Calculated properties

CrScCu$_{2}$O$_{4}$ (P$\bar{3}$m1, no. 164) | r²SCAN+U | average Bader volume of Cu 15.3 Å^3 | average Bader volume of Sc 8.1 Å^3 | average Bader volume of Cr 8.2 Å^3 | average Bader volume of O 12.0 Å^3
TiMn$_{3}$La$_{4}$O$_{12}$ (P$\bar{1}$, no. 2) | r²SCAN+U | average Bader volume of La 17.6 Å^3 | average Bader volume of Mn 8.1 Å^3 | average Bader volume of Ti 6.7 Å^3 | average Bader volume of O 12.4 Å^3
PtAm (Cmcm, no. 63) | r2SCAN | average Bader volume of Am 21.4 Å^3 | average Bader volume of Pt 25.7 Å^3
ZnAg$_{4}$Y (C2/m, no. 12) | r2SCAN | average Bader volume of Y 16.1 Å^3 | average Bader volume of Ag 21.1 Å^3 | average Bader volume of Zn 13.8 Å^3
Au2GaAl (P21/c) | r2SCAN | average Bader volume of Au 25.8 Å^3 | average Bader volume of Ga 16.4 Å^3 | average Bader volume of Al 7.0 Å^3
Al$_{4}$RhFe$_{3}$ (P4/mmm, no. 123) | r2SCAN | average Bader volume of Fe 17.6 Å^3 | average Bader volume of Rh 21.6 Å^3 | average Bader volume of Al 6.8 Å^3
ordered TaTe$_{0.5}$Se$_{1.5}$ (P$\bar{6}$m2, no. 187) | r²SCAN+rVV10 | average Bader volume of Ta 14.5 Å^3 | average Bader volume of Te 30.8 Å^3 | average Bader volume of Se 27.3 Å^3
AuPtMg$_{4}$La$_{2}$ (Amm2, no. 38) | r2SCAN | average Bader volume of La 26.6 Å^3 | average Bader volume of Mg 12.8 Å^3 | average Bader volume of Pt 44.8 Å^3 | average Bader volume of Au 43.5 Å^3
monoclinic Sr$_2$Cu(BO$_3$)$_2$ (#12) | r²SCAN+U | average Bader volume of Sr 16.1 Å^3 | average Bader volume of Cu 10.4 Å^3 | average Bader volume of B 1.5 Å^3 | average Bader volume of O 14.1 Å^3
Au$_{2}$PtSc (P4mm, no. 99) | r2SCAN | average Bader volume of Sc 9.9 Å^3 | average Bader volume of Pt 21.1 Å^3 | average Bader volume of Au 19.7 Å^3
ZrCuTlSe$_{3}$ (Cmcm, no. 63) | r2SCAN | average Bader volume of Tl 29.0 Å^3 | average Bader volume of Cu 13.5 Å^3 | average Bader volume of Zr 13.5 Å^3 | average Bader volume of Se 29.6 Å^3
La8RuAu2C (P-1) | r2SCAN | average Bader volume of La 30.1 Å^3 | average Bader volume of Ru 30.5 Å^3 | average Bader volume of Au 37.0 Å^3 | average Bader volume of C 18.7 Å^3